Calculated properties

At the LDA level, Ti3MoN4 (R-3m) (ε_biax = +1% in the (0001) plane) shows a density of states within about 0.2 eV of the Fermi energy of 0.483 states/eV per atom.
At the r2SCAN+D3(BJ) level, V2ReS6 (Cm) (uniaxial strain ε = -0.75% along [010]) shows a density of states within about 0.2 eV of the Fermi energy of 0.406 states/eV per atom, an E(ε) − E(0) of 0.643 meV per atom and a longitudinal stress in uniaxial tension (+) or compression (−) of -1.575 GPa.
According to PBEsol, YNiIn (P-62m) has a density of states within about 0.2 eV of the Fermi energy of 0.799 states/eV per atom.
According to LDA, ScZr5 (Cm) has a density of states within about 0.2 eV of the Fermi energy of 0.833 states/eV per atom.
According to PBEsol, fcc ruthenium (ε_biax = -0.5% in the (111) plane) has a density of states within about 0.2 eV of the Fermi energy of 1.038 states/eV per atom, an average band velocity magnitude at E_F of 6.985 10⁵ m/s, an E(ε) − E(0) of 1.768 meV per atom and a mean biaxial stress (tension positive) of -3.892 GPa.
According to r²SCAN, Pb3Ge5 (R3m) (same cell size and shape as Sn3Ge5) has a density of states within about 0.2 eV of the Fermi energy of 0.194 states/eV per atom.
At the r²SCAN level, Ni4Cu3In3 (P2/m) shows a density of states within about 0.2 eV of the Fermi energy of 0.548 states/eV per atom, a Voigt–Reuss–Hill shear modulus of 33.65 GPa, a Young's modulus (Voigt–Reuss–Hill average) of 92.58 GPa, a ν_H of 0.376, an isotropic aggregate V_P of 4.454 km/s and a transverse acoustic velocity v_T in polycrystalline form of 1.987 km/s.
At the PBEsol level, La2AgAuGa4 (Amm2) shows a density of states within about 0.2 eV of the Fermi energy of 0.361 states/eV per atom, a Voigt–Reuss–Hill shear modulus of 45.40 GPa, a Young's modulus (Voigt–Reuss–Hill average) of 115.6 GPa, a ν_H of 0.273, an isotropic aggregate V_P of 4.074 km/s and a transverse acoustic velocity v_T in polycrystalline form of 2.277 km/s.